r2SCAN with a full core hole predicts that an O atom (neighbours Ga at 1.82 Å (which has 4 O), Ga at 1.87 Å (4 O), Ga at 2.06 Å (5 O)) in amorphous Ga-Zn oxide (Ga:Zn = 5:1) (defect-free, quenched sample 3, 1 eV broadening, energy scale calibrated to ZnO's measured peak) (remark: such values missed their lab check; a learned potential made the glass) has an E$_{onset}$ (O K-edge, σ = 0.25 Mb) of 532.76 eV, an O K-edge absorption centroid position in the 528–548 eV window of 538.74 eV, a location of the 1st of 2 maxima in the O K-edge absorption cross-section of 534.6 eV and an energy of the 2nd of 2 maxima in the oxygen K-edge X-ray absorption spectrum of 536.9 eV.

r2SCAN with a full core hole gives an O atom (neighbours In at 2.14 Å (which has 6 O), In at 2.14 Å (5 O), Zn at 2.15 Å (5 O), In at 2.25 Å (6 O)) in amorphous InZnO_x (In/Zn = 5/1) (non-defective cell, melt-quench realization 6, spectrum broadened by 1 eV, photon energies calibrated using the experimental ZnO peak) (remark: such values missed their lab check; a learned potential made the glass) an E$_{onset}$ (O K-edge, σ = 0.25 Mb) of 531.48 eV, an O K-edge absorption centroid position in the 528–548 eV window of 538.28 eV, a location of the 1st of 3 maxima in the O K-edge absorption cross-section of 533.2 eV, an energy of the 2nd of 3 maxima in the oxygen K-edge X-ray absorption spectrum of 539.2 eV and an O K-edge photoabsorption peak location (no. 3 of 3) of 546.5 eV.